Simulation summary

compound  system  method  remark  thermochemical threshold energy at 0 K [eV]
gas-phase ion-pair formation e⁻ + MoO2Cl(OEt) → MoO2Cl⁻ + OEt⁺ (rearranged) + e⁻  -  r2SCAN-D4//ωB97X-D3(BJ)  not checked against measurements; a ground state's spin is unsure  8.30
gas-phase dissociative ionization e⁻ + TeCl(SMe) → TeCl⁺ + SMe + 2 e⁻  -  CCSD(T)//ωB97X-D3(BJ)  not checked against measurements  11.04
ionizing collision of an electron with a free CFBr3 molecule producing CFBr2 + Br⁺ + 2e  -  ωB97M-V//ωB97X-D3(BJ)  -  14.19
reaction LaBr3(g) + e⁻ → LaBr2⁺(g) + Br⁻(g) + e⁻  -  CCSD(T)//ωB97X-D3(BJ)  not checked against measurements  7.35
gas-phase dissociative ionization e⁻ + NMe2Pr → CH2NMe2⁺ + C2H5 + 2 e⁻  parent molecule: N,N-dimethylpropylamine  CCSD(T)//ωB97X-D3(BJ)  -  8.86
reaction AgCl(N2)(g) + e⁻ → Ag(N2)⁺(g) + Cl⁻(g) + e⁻  -  PBE0-D3(BJ)//ωB97X-D3(BJ)  not checked against measurements  7.13
the gas-phase dissociative ionization e⁻ + SiF2ClBr → SiFClBr + F⁺ + 2 e⁻  -  r2SCAN-D4//ωB97X-D3(BJ)  not checked against measurements  24.04
the gas-phase dissociative electron attachment e⁻ + TeH(CF3) → TeH + CF3⁻  -  B2GP-PLYP-D3(BJ)//ωB97X-D3(BJ)  not checked against measurements  0.42
reaction AsO(OH)2(g) + e⁻ → AsO(OH)⁺(g) + OH⁻(g) + e⁻  -  r2SCAN-D4//ωB97X-D3(BJ)  not checked against measurements  10.49
the gas-phase ion-pair formation e⁻ + SnCl3(NEtMe) → SnCl3⁻ + NEtMe⁺ (rearranged) + e⁻  -  ωB97M-V//ωB97X-D3(BJ)  not checked against measurements  3.60
HfCl3⁻ + CF3 channel of dissociative attachment to Hf(CF3)Cl3 in the gas phase  -  PBE0-D3(BJ)//ωB97X-D3(BJ)  not checked against measurements  1.81
the gas-phase dissociative electron attachment e⁻ + WOCl4(PMe3) → WOCl4⁻ + PMe3  -  B2GP-PLYP-D3(BJ)//ωB97X-D3(BJ)  not checked against measurements  -2.21
ionizing collision of an electron with a free MoF3Cl molecule producing MoF3 + Cl⁺ + 2e  -  r2SCAN-D4//ωB97X-D3(BJ)  not checked against measurements  16.55
the gas-phase dissociative ionization e⁻ + SnClI2 → SnClI + I⁺ + 2 e⁻  -  PBE0-D3(BJ)//ωB97X-D3(BJ)  not checked against measurements  11.40
gas-phase reaction e + CuCl(PF3) → PF3⁺ + CuCl + 2e  -  r2SCAN-D4//ωB97X-D3(BJ)  not checked against measurements  13.00
gas-phase dissociative electron attachment e⁻ + Hf(MeCp)2Me → Hf(MeCp)Me + MeCp⁻  -  r2SCAN-D4//ωB97X-D3(BJ)  not checked against measurements  3.11
the gas-phase dissociative electron attachment e⁻ + CFBrI2 → CFI2⁻ + Br  -  B2GP-PLYP-D3(BJ)//ωB97X-D3(BJ)  not checked against measurements  0.02
gas-phase dissociative electron attachment e⁻ + C3F8 → n-C3F7 + F⁻  parent molecule: octafluoropropane  B2GP-PLYP-D3(BJ)//ωB97X-D3(BJ)  not checked against measurements  1.83
the gas-phase dissociative ionization e⁻ + HN3 → NNN + H⁺ + 2 e⁻  parent molecule: hydrazoic acid  ωB97M-V//ωB97X-D3(BJ)  -  17.23
gas-phase dissociative electron attachment e⁻ + Re(NMe2) → Re + NMe2⁻  -  ωB97M-V//ωB97X-D3(BJ)  not checked against measurements  1.71
gas-phase ion-pair formation e⁻ + tBuBr → CH3CBrCH3⁺ + CH3⁻ + e⁻  parent molecule: tert-butyl bromide  B2GP-PLYP-D3(BJ)//ωB97X-D3(BJ)  not checked against measurements  10.84
gas-phase dissociative electron attachment e⁻ + Cu(OH)(Me-amd) → Cu(Me-amd) + OH⁻  Me-amd: N,N'-dimethylacetamidinato  ωB97M-V//ωB97X-D3(BJ)  not checked against measurements  1.46
gas-phase reaction e + GeF(NH2)3 → NH2⁺ + GeF(NH2)2 + 2e  -  ωB97M-V//ωB97X-D3(BJ)  not checked against measurements  14.90
the gas-phase dissociative electron attachment e⁻ + SiF(NH2)2 → SiF(NH2)⁻ + NH2  -  PBE0-D3(BJ)//ωB97X-D3(BJ)  not checked against measurements  2.75
the gas-phase dissociative ionization e⁻ + AsH2(NHtBu) → AsH2⁺ + NHtBu + 2 e⁻  -  CCSD(T)//ωB97X-D3(BJ)  not checked against measurements  11.87
gas-phase dissociative ionization e⁻ + SiCl2(thf) → SiCl2⁺ + THF + 2 e⁻  thf: tetrahydrofuran  r2SCAN-D4//ωB97X-D3(BJ)  not checked against measurements  10.15
the gas-phase dissociative electron attachment e⁻ + MnMe(CO)3 → Mn(CO)3 + CH3⁻  -  ωB97M-V//ωB97X-D3(BJ)  not checked against measurements; the double hybrid and the other functionals disagree; a ground state's spin is unsure  2.07
the gas-phase dissociative ionization e⁻ + Rh(EtCp) → Rh⁺ + EtCp + 2 e⁻  -  PBE0-D3(BJ)//ωB97X-D3(BJ)  not checked against measurements; an atom's spin-orbit lowering may be too small  10.52
the gas-phase ion-pair formation e⁻ + SiCl2(NCMe) → SiCl(NCMe)⁺ + Cl⁻ + e⁻  NCMe: acetonitrile  ωB97M-V//ωB97X-D3(BJ)  not checked against measurements  6.52
the gas-phase dissociative electron attachment e⁻ + ZnMeCl → ZnCl⁻ + CH3  -  r2SCAN-D4//ωB97X-D3(BJ)  not checked against measurements  0.96
gas-phase dissociative electron attachment e⁻ + InMeEt → InMe⁻ + C2H5  -  B2GP-PLYP-D3(BJ)//ωB97X-D3(BJ)  not checked against measurements  0.71
gas-phase dissociative ionization e⁻ + MeOCH2CH2OMe → CH3OCH2CH2O⁺ (as loosely held pieces) + CH3 + 2 e⁻  parent molecule: 1,2-dimethoxyethane  r2SCAN-D4//ωB97X-D3(BJ)  -  9.23